r2SCAN gives monoclinic Ag3RhF7 in Cm a mean Bader charge (Ag) of 0.91 e, a mean Bader charge (Rh) of 1.78 e and a mean Bader charge (F) of -0.65 e. r2SCAN gives trigonal AcGeRuO6 in P-31c a mean Bader charge (Ac) of 2.43 e, a mean Bader charge (Ge) of 2.52 e, a mean Bader charge (Ru) of 2.14 e and a mean Bader charge (O) of -1.18 e. r2SCAN gives Ta12P7 in P-6 a mean Bader charge (Ta) of 0.94 e and a mean Bader charge (P) of -1.61 e. r2SCAN predicts that rhombohedral BaIr6In12 in R-3m has a mean Bader charge (Ba) of 1.33 e, a mean Bader charge (Ir) of -1.25 e and a mean Bader charge (In) of 0.52 e. r2SCAN predicts that Ag2Zn3Ga in P-1 has a mean Bader charge (Ag) of -0.26 e, a mean Bader charge (Zn) of 0.16 e and a mean Bader charge (Ga) of 0.05 e. r2SCAN predicts that monoclinic Ba6Ag2AuO in P21/c has a mean Bader charge (Ba) of 1.04 e, a mean Bader charge (Ag) of -1.64 e, a mean Bader charge (Au) of -1.47 e and a mean Bader charge (O) of -1.51 e. r2SCAN gives trigonal La3Cu2Zn2As4 in P-3m1 a mean Bader charge (La) of 1.48 e, a mean Bader charge (Cu) of -0.32 e, a mean Bader charge (Zn) of 0.52 e and a mean Bader charge (As) of -1.21 e. r2SCAN gives Y3Zn2Al7 in R-3m a mean Bader charge (Y) of 1.43 e, a mean Bader charge (Zn) of -1.33 e and a mean Bader charge (Al) of -0.23 e. r2SCAN predicts that cubic Sr2Ca6IrAu in Fm-3m has a mean Bader charge (Sr) of 0.61 e, a mean Bader charge (Ca) of 1.02 e, a mean Bader charge (Ir) of -4.29 e and a mean Bader charge (Au) of -3.04 e. r2SCAN+U predicts that CaLaCrVO6 in Pc has a mean Bader charge (Ca) of 1.61 e, a mean Bader charge (La) of 2.15 e, a mean Bader charge (Cr) of 1.88 e, a mean Bader charge (V) of 2.20 e and a mean Bader charge (O) of -1.31 e. r2SCAN predicts that monoclinic NaLi5Cl6 in C2/m has a mean Bader charge (Na) of 0.87 e, a mean Bader charge (Li) of 0.92 e and a mean Bader charge (Cl) of -0.91 e. r2SCAN predicts that tetragonal Li2AgF6 in P42/mnm has a mean Bader charge (Li) of 0.92 e, a mean Bader charge (Ag) of 1.81 e and a mean Bader charge (F) of -0.61 e.